Calculated properties

| Formula | Symmetry | System | Method | Remark | Result |
|---|---|---|---|---|---|
| diamond cubic Si | Fd-3m | Pt on Si's site next to interstitial Na, net spin 0 μB at charge +1 and 1 μB at charge 0 | hybrid DFT (HSE06) | the spin is unsure; other motions may carry the capture; the carrier changes its orbital on the way; such barriers missed their lab check, and real ones can be far lower | hole capture barrier from Marcus theory (initial charge state 0) 0.24 eV |
| monoclinic hafnium oxide | - | molybdenum substitutional on hafnium, total spin moment of 2 μB in the 0 charge state and 3 μB in the -1 charge state | DD-r²SCAN | the host also self-traps holes; such barriers missed their lab check, and real ones can be far lower | hole capture barrier from Marcus theory (initial charge state -1) 1.44 eV |